First-principles data

## Ag_Zr substitutional defect in amorphous ZrB2, mean over sites
RPBE on r²SCAN geometries results
remark: not checked against measurements; a learned potential made the glass; some hops end in hardly any well; sites were chosen for an easy hop of the host's atom
vacancy-mediated migration barrier into an adjacent Zr vacancy: 0.36 eV